Calculated properties

Calculations on Ge-O bond breaking by HF(aq) in GeO₂ modeled as a Ge(OGeH₃)₂(OH)-OGeH₃ cluster (microsolvated by 3 extra waters, 1 mol/L etchant, associative route) with ωB97M-V/C-PCM//B3LYP-D4 (remark: this method missed its lab check) yield a complexation free energy at 25 °C (reactant complex minus separated reactants) of 19.3 kJ mol⁻¹, an activation free energy from the separated reactants to the first transition state (Ge–F bond formation) at 25 °C of 39.8 kJ mol⁻¹, a Gibbs free energy of the first intermediate (adduct) relative to the separated reactants at 25 °C of 19.2 kJ mol⁻¹, a Gibbs free energy change from the isolated reactants to the second transition state (hydrogen transfer) at 25 °C of 26.9 kJ mol⁻¹, a relative Gibbs energy of the adduct INT2 (25 °C, separated reactants as zero) of 0.6 kJ mol⁻¹ and a G(INT3, adduct) − G(separated reactants) at 25 °C of 6.6 kJ mol⁻¹.
With ωB97M(2) with measured sublimation enthalpies and rev-vdW-DF2's formation energy of the solid, we obtain for the reaction 2 [RuF5]2(g) + 16 SiH3Cl(g) → Ru4Si3(s) + 5 SiF4(g) + 8 SiCl2(g) + 24 H2(g) (remark: the same calculation in ωB97M-V missed its lab check) a reaction enthalpy at 298 K of -37.15 eV.
With r2SCAN, we obtain for a Si vacancy near the interface of SiO₂ on the polar faces of 4H-SiC (model 4) (6.4 Å from the SiO₂/4H-SiC(0001̄) interface (C face, interface 2), on the SiC side, site bonded to 4 C) (remark: one site in one model; a metastable level in HSE06; the defect moves or rebonds away from this site; the same calculation in HSE06 missed its lab check) a position of the +1/-1 charge transition level relative to the valence-band maximum of 4H-SiC of 1.42 eV.
Calculations on the Zr_In–Zn_In pair in bixbyite indium(III) oxide (charge +1, spin 1/2, on the In site with 6 O at a mean 2.19 Å and the In site with 6 O at a mean 2.19 Å, about C1 symmetry, nucleus: O with 3 In at 2.17 to 2.27 Å, with the most spin) with DD-PBE0 on HSE06 geometries yield a ¹⁷O A_iso of -45.7 MHz, an A_dip(¹⁷O) (A∥ = A_iso + 2A_dip) of -122 MHz, an e²qQ/h for ¹⁷O of -13.1 MHz and a spin density integrated over the atom's Voronoi cell of 0.823 electrons.